Simulation summary

| Crystal | Symmetry | Method | Result |
|---|---|---|---|
| OsTaSb | F-43m, No. 216 | r2SCAN, quasi-harmonic to first order | mean linear thermal expansion at 300 K by r2SCAN 5.3 10⁻⁶/K; mean linear thermal expansion from 300 to 1000 K by r2SCAN 5.5 10⁻⁶/K; mean Grüneisen parameter at 300 K by r2SCAN 1.64 |
| CoLuC₂ | Amm2, No. 38 | r2SCAN, quasi-harmonic to first order | mean linear thermal expansion at 300 K by r2SCAN 7.3 10⁻⁶/K; mean linear thermal expansion from 300 to 1000 K by r2SCAN 8.6 10⁻⁶/K; mean Grüneisen parameter at 300 K by r2SCAN 1.38; thermal pressure coefficient at 300 K by r2SCAN 3.76 MPa/K |
| LiSn3 | R-3m | r2SCAN, quasi-harmonic to first order | mean linear thermal expansion at 300 K by r2SCAN 11.9 10⁻⁶/K; mean linear thermal expansion from 300 to 1000 K by r2SCAN 12.6 10⁻⁶/K; mean Grüneisen parameter at 300 K by r2SCAN 0.98; thermal pressure coefficient at 300 K by r2SCAN 1.29 MPa/K |
| Re₂TiHf | Fm-3m, No. 225 | r2SCAN, quasi-harmonic to first order | mean linear thermal expansion at 300 K by r2SCAN 6.5 10⁻⁶/K; mean linear thermal expansion from 300 to 1000 K by r2SCAN 7.0 10⁻⁶/K; mean Grüneisen parameter at 300 K by r2SCAN 1.78 |
| Ru₃TmB₂ | P6/mmm, No. 191 | r2SCAN, quasi-harmonic to first order | mean linear thermal expansion at 300 K by r2SCAN 9.6 10⁻⁶/K; mean linear thermal expansion from 300 to 1000 K by r2SCAN 10.7 10⁻⁶/K; mean Grüneisen parameter at 300 K by r2SCAN 2.46; thermal pressure coefficient at 300 K by r2SCAN 6.83 MPa/K |
| CsKNa2Te2 | P4mm | r2SCAN+rVV10, quasi-harmonic to first order | mean linear thermal expansion at 300 K by r2SCAN 28.8 10⁻⁶/K; mean Grüneisen parameter at 300 K by r2SCAN 1.42; thermal pressure coefficient at 300 K by r2SCAN 1.54 MPa/K |
| CoP₃ skutterudite | - | r2SCAN, quasi-harmonic to first order | mean linear thermal expansion at 300 K by r2SCAN 5.9 10⁻⁶/K; mean linear thermal expansion from 300 to 1000 K by r2SCAN 7.0 10⁻⁶/K; mean Grüneisen parameter at 300 K by r2SCAN 1.16; thermal pressure coefficient at 300 K by r2SCAN 2.70 MPa/K |
| SrZnO2 | Pnma | r2SCAN, quasi-harmonic to first order | mean linear thermal expansion at 300 K by r2SCAN 11.5 10⁻⁶/K; mean linear thermal expansion from 300 to 1000 K by r2SCAN 12.7 10⁻⁶/K; mean Grüneisen parameter at 300 K by r2SCAN 1.36; thermal pressure coefficient at 300 K by r2SCAN 3.48 MPa/K |
| CaHSeI | Ima2 | r2SCAN, quasi-harmonic to first order | mean linear thermal expansion at 300 K by r2SCAN 25.1 10⁻⁶/K; mean Grüneisen parameter at 300 K by r2SCAN 0.81; thermal pressure coefficient at 300 K by r2SCAN 0.95 MPa/K; thermal expansion along a at 300 K by r2SCAN 6.4 10⁻⁶/K; thermal expansion along b at 300 K by r2SCAN 54.7 10⁻⁶/K; thermal expansion along c at 300 K by r2SCAN 14.1 10⁻⁶/K |
| SnZnNa₂S₄ | I-42m, No. 121 | r2SCAN+rVV10, quasi-harmonic to first order | mean linear thermal expansion at 300 K by r2SCAN 29.1 10⁻⁶/K; mean Grüneisen parameter at 300 K by r2SCAN 1.64 |
| BeNa₂₄Te₇F₁₂ | P3m1, No. 156 | r2SCAN, quasi-harmonic to first order | mean linear thermal expansion at 300 K by r2SCAN 31.8 10⁻⁶/K; mean Grüneisen parameter at 300 K by r2SCAN 1.55; thermal pressure coefficient at 300 K by r2SCAN 3.09 MPa/K |
| Ti₂BC | P-3m1, No. 164 | r2SCAN, quasi-harmonic to first order | mean linear thermal expansion at 300 K by r2SCAN 4.9 10⁻⁶/K; mean linear thermal expansion from 300 to 1000 K by r2SCAN 6.5 10⁻⁶/K; mean Grüneisen parameter at 300 K by r2SCAN 1.00 |
| Al₈Os₃MoPa₂ | Cmcm, No. 63 | r2SCAN, quasi-harmonic to first order | mean linear thermal expansion at 300 K by r2SCAN 7.2 10⁻⁶/K; mean linear thermal expansion from 300 to 1000 K by r2SCAN 7.9 10⁻⁶/K; mean Grüneisen parameter at 300 K by r2SCAN 1.53; thermal pressure coefficient at 300 K by r2SCAN 3.42 MPa/K |
| fluorite-type NbH₂ | - | r2SCAN, quasi-harmonic to first order | mean linear thermal expansion at 300 K by r2SCAN 5.7 10⁻⁶/K; mean linear thermal expansion from 300 to 1000 K by r2SCAN 9.6 10⁻⁶/K; mean Grüneisen parameter at 300 K by r2SCAN 1.41 |
| tetragonal Cu₂S | - | r2SCAN, quasi-harmonic to first order | mean linear thermal expansion at 300 K by r2SCAN 19.4 10⁻⁶/K; mean Grüneisen parameter at 300 K by r2SCAN 2.17; thermal pressure coefficient at 300 K by r2SCAN 5.72 MPa/K |
| cubic perovskite BaLiF₃ | - | r2SCAN, quasi-harmonic to first order | mean linear thermal expansion at 300 K by r2SCAN 27.6 10⁻⁶/K; mean Grüneisen parameter at 300 K by r2SCAN 2.21; thermal pressure coefficient at 300 K by r2SCAN 6.28 MPa/K |